- AgCd2GaO4(100) surface in I-42m, no. 121, d_slab = 7.7 Å: DFT (PBEsol) conduction band minimum below the vacuum level 6.16 eV
- ScBi2AlO6 in P21/c, (010) surface, 11.2 Å film: DFT (r2SCAN) conduction band minimum below the vacuum level 2.98 eV
- KMnF4(010) surface in P2_1/c, no. 14, d_slab = 7.7 Å: hybrid DFT (HSE06) conduction band minimum below the vacuum level 3.18 eV
- AgGaO2(100) surface in Pna2_1, no. 33, d_slab = 13.6 Å: r2SCAN+rVV10 conduction band minimum below the vacuum level 5.28 eV
- PtOF2, Cl-on-F substitution (Cl_{F}) (2-fold site) in a sheet, 1/16 substitution: hybrid DFT (HSE06) (remark: doubtful) conduction band minimum below the vacuum level 7.39 eV
- BaAl2Te4 in P4/nbm, (101) surface, 5.2 Å film: N12 conduction band minimum below the vacuum level 2.64 eV
- CdHg4SSe4(100) surface in I-4m2, no. 119, d_slab = 8.6 Å: DFT (LDA) conduction band minimum below the vacuum level 4.86 eV
- BaPdO3(11-20) surface in P6_3mc, no. 186, d_slab = 5.7 Å: vdW-DF-cx conduction band minimum below the vacuum level 2.81 eV
- Cs2CdGeTe4(100) surface in I-42m, no. 121, d_slab = 9.0 Å: DFT (PBEsol) conduction band minimum below the vacuum level 3.90 eV
- MnS2O6F2 in P-3, sheet, 3 layers: HISS conduction band minimum below the vacuum level 1.37 eV
- LaFe2AlO6(100) surface in Imm2, no. 44, d_slab = 8.4 Å: hybrid DFT (HSE06) conduction band minimum below the vacuum level 4.53 eV
- Ba2SrWO6(010) surface in C2/m, no. 12, d_slab = 9.0 Å: hybrid DFT (HSE06) conduction band minimum below the vacuum level 2.42 eV
- LiScF4 in I41/a, (001) surface, 12.5 Å film: r2SCAN+rVV10 conduction band minimum below the vacuum level 2.96 eV
- perovskite ScVO3(001) surface, d_slab = 10.0 Å: hybrid DFT (HSE06) conduction band minimum below the vacuum level 2.64 eV
- Cs2MoOF5(100) surface in I4mm, no. 107, d_slab = 9.7 Å: DFT (PBEsol) conduction band minimum below the vacuum level 3.46 eV
- RbBaBr3(100) surface in Pmmn, no. 59, d_slab = 12.2 Å: r2SCAN+rVV10 conduction band minimum below the vacuum level 1.12 eV